DFT results

| compound | system | theory | remark | binding energy E$_b$ of the hafnium 4f7/2 level with respect to the vacuum level of the surface without adsorbates (calibrated to one measured line) [eV] |
|---|---|---|---|---|
| amorphous HfO$_2$ bearing 6.7 OH groups per square nanometer | surface Hf atom (bonded to 6 O, and to O of the adsorbate; 3.1 Å below the adsorbate-free surface's top heavy atom) beside intact adsorbed MoO2Cl2, surface coverage 0.84 nm⁻² | r2SCAN ΔSCF on r2SCAN+rVV10 geometries | its lab check passed, but had no case like this; one small patch, and a learned potential made the glass; its calibration, in a metal, may not carry over; less sure for a transition metal in a compound | 21.11 |
| SiO$_2$ (amorphous, Si-CH$_3$ coverage 4.1 nm⁻²) | Hf atom (bonded to 4 Cl, and to 2 O of the surface) of intact adsorbed HfCl4, surface coverage 0.69 nm⁻² | r2SCAN ΔSCF on r2SCAN+rVV10 geometries | its lab check passed, but had no case like this; one small patch, and a learned potential made the glass; its calibration, in a metal, may not carry over; at best metastable, as a reacted form is lower; less sure for a transition metal in a compound | 22.21 |